First-principles data

Nd2NiO4 (P4_2/ncm), at 300 K by r2SCAN+U -> cubic forces at classical thermal displacements percent of harmonic 15, four phonon percent of heat carrying phonons scattering 8, tunnelling percent of conductivity 19
CdIn2GeAs4 (I-42m), at 600 K by r2SCAN+rVV10 -> cubic forces at classical thermal displacements percent of harmonic 26, four phonon percent of heat carrying phonons scattering 25, tunnelling percent of conductivity 3
Nd4Si3S12 (R3c), at 600 K by DFT (r2SCAN) -> cubic forces at classical thermal displacements percent of harmonic 23, four phonon percent of heat carrying phonons scattering 27, tunnelling percent of conductivity 66
MoSBr (F-43m), at 300 K by DFT (r2SCAN) -> cubic forces at classical thermal displacements percent of harmonic 12, four phonon percent of heat carrying phonons scattering 3, tunnelling percent of conductivity 2
Tl2Pt2O7 (Fd-3m), at 300 K by DFT (r2SCAN) -> cubic forces at classical thermal displacements percent of harmonic 12, four phonon percent of heat carrying phonons scattering 7, tunnelling percent of conductivity 3
ferrous dititanate (FeTi2O5) (C2/c), at 600 K by r2SCAN+U -> cubic forces at classical thermal displacements percent of harmonic 22, four phonon percent of heat carrying phonons scattering 10, tunnelling percent of conductivity 32
YMnGeO5 (P-1), at 300 K by r2SCAN+U -> cubic forces at classical thermal displacements percent of harmonic 14, four phonon percent of heat carrying phonons scattering 13, tunnelling percent of conductivity 12
Bi2W2O9 (Pbcn), at 600 K by DFT (r2SCAN) -> cubic forces at classical thermal displacements percent of harmonic 19, four phonon percent of heat carrying phonons scattering 21, tunnelling percent of conductivity 55
Ca3MgSn2 (Ibam), at 300 K by DFT (r2SCAN) -> cubic forces at classical thermal displacements percent of harmonic 19, four phonon percent of heat carrying phonons scattering 8, tunnelling percent of conductivity 7
NiCN2 (P63/mmc), at 600 K by DFT (r2SCAN) -> cubic forces at classical thermal displacements percent of harmonic 22, four phonon percent of heat carrying phonons scattering 18, tunnelling percent of conductivity 8
CaNi2O4 (P2/c), at 600 K by r2SCAN+U -> cubic forces at classical thermal displacements percent of harmonic 21, four phonon percent of heat carrying phonons scattering 7, tunnelling percent of conductivity 22
NdZnSbO (P4/nmm), at 600 K by DFT (r2SCAN) -> cubic forces at classical thermal displacements percent of harmonic 28, four phonon percent of heat carrying phonons scattering 19, tunnelling percent of conductivity 11
NiGa(BO3)2 (P-1), at 600 K by r2SCAN+U -> cubic forces at classical thermal displacements percent of harmonic 19, four phonon percent of heat carrying phonons scattering 6, tunnelling percent of conductivity 9
barium nickel diphosphate (BaNiP2O7) (P-1), at 300 K by r2SCAN+U -> cubic forces at classical thermal displacements percent of harmonic 13, four phonon percent of heat carrying phonons scattering 14, tunnelling percent of conductivity 9
PtGaO4 (I4_1md), at 600 K by DFT (r2SCAN) -> cubic forces at classical thermal displacements percent of harmonic 17, four phonon percent of heat carrying phonons scattering 8, tunnelling percent of conductivity 5
K2Zn3O4 (C2/c), at 300 K by DFT (r2SCAN) -> cubic forces at classical thermal displacements percent of harmonic 24, four phonon percent of heat carrying phonons scattering 9, tunnelling percent of conductivity 14
InSnSe (P-3m1), at 300 K by r2SCAN+rVV10 -> cubic forces at classical thermal displacements percent of harmonic 20, four phonon percent of heat carrying phonons scattering 18, tunnelling percent of conductivity 1
Sr2CaSe3 (P-3m1), at 600 K by r2SCAN+rVV10 -> cubic forces at classical thermal displacements percent of harmonic 25, four phonon percent of heat carrying phonons scattering 21, tunnelling percent of conductivity 5
MgHfNi2Bi2 (I-42d), at 300 K by DFT (r2SCAN) -> cubic forces at classical thermal displacements percent of harmonic 15, four phonon percent of heat carrying phonons scattering 5, tunnelling percent of conductivity 2
La2OSeF2 (R-3m), at 600 K by DFT (r2SCAN) -> cubic forces at classical thermal displacements percent of harmonic 21, four phonon percent of heat carrying phonons scattering 14, tunnelling percent of conductivity 21
La2Br5 (P21/m), at 600 K by r2SCAN+rVV10 -> cubic forces at classical thermal displacements percent of harmonic 28, four phonon percent of heat carrying phonons scattering 13, tunnelling percent of conductivity 21
Ba3CuPtO6 (C2/c), at 300 K by DFT (r2SCAN) -> cubic forces at classical thermal displacements percent of harmonic 16, four phonon percent of heat carrying phonons scattering 3, tunnelling percent of conductivity 7
Cu2ScO4 (C2/c), at 600 K by DFT (r2SCAN) -> cubic forces at classical thermal displacements percent of harmonic 23, four phonon percent of heat carrying phonons scattering 6, tunnelling percent of conductivity 10
Sr2(CN2)F2 (P-3m1), at 600 K by DFT (r2SCAN) -> cubic forces at classical thermal displacements percent of harmonic 25, four phonon percent of heat carrying phonons scattering 39, tunnelling percent of conductivity 17